## monoclinic Li3FeN2 (C2/c), neutral Li_Fe center, 24-atom cell, from the pure elements
vdW-DF-cx results
remark: doubtful: it includes the strain energy of another functional's geometry
defect formation enthalpy ΔHf: 0.32 eV

## trigonal SnSi2Ge3 (P3m1), neutral Ge_Sn center, 24-atom cell
DFT-PBEsol results
avg. 1NN radial relaxation around the defect (+ outward, − inward): -0.121 Å
maximum atomic displacement in the host lattice: 0.148 Å

## Lu4AlNbO10 (Cc)
BLYP results
calculated widest DOS gap near the Fermi level EF: 3.452 eV
calculated E_LUMO − E_HOMO: 3.452 eV

## tetragonal K2MnF4 (I4/mmm), neutral V_Mn center, 28-atom cell
DFT-PBEsol results
avg. 1NN radial relaxation around the defect (+ outward, − inward): 0.269 Å
maximum atomic displacement in the host lattice: 0.401 Å

## hexagonal ZrNiAl(10-10) (P-62m), 6.0 Å film
DFT-PBE results
electron work function: 3.61 eV

## rhombohedral Li2HCl(10-10) (R-3m), 4.8 Å film
DFT-PBEsol results
EA: 2.14 eV

## WZ AlAs(11-20), 16.2 Å film
PBE0@PBE results
calculated VBM–CBM gap: 2.84 eV
lab value: bulk AlAs (F-43m): band gap 2.16 eV (approximate)

## orthorhombic Ru5Pt (Pmmn)
DFT-r2SCAN results
volume: 13.8 Å³ per atom

## orthorhombic CoNi4Si10 (Immm), Ag_Ni center (site 2 of 2), 1 in 8
DFT-r2SCAN results
energy of substitution: 3.94 eV

## TiVO4 (Cmmm), (010) surface, 9.9 Å film
DFT-PBE results
surface energy per unit area: 0.36 J m⁻²

## PdSn, thin (010)-oriented layer, about 8 Å thick, with Pt for the outermost Pd
DFT (LDA) results
N(E) within ~0.2 eV of EF: 0.504 states/eV per atom

## cubic ordered Ta0.25Nb0.75 (Fm-3m)
DFT-PBEsol results
N(E) within ~0.4 eV of EF: 1.345 states/eV per atom
polycrystalline shear modulus in the Voigt-Reuss-Hill approximation: 44.38 GPa
Hill-averaged Young's modulus: 123.4 GPa
highest Gamma-point phonon wavenumber of the calculated cell: 211.4 cm^-1
enthalpy of mixing ΔH_mix with respect to pure Im-3m tantalum and Im-3m niobium: -1.791 meV per atom
ν (Hill average): 0.391